{"formula": "AlAsGaIn₂N₃", "sg": "Pm, no. 6", "xc": "DFT (PBE)", "energy of mixing from In2GaAlN4 and In2GaAlAs4 in the Pm structure [meV/atom]": 90.53}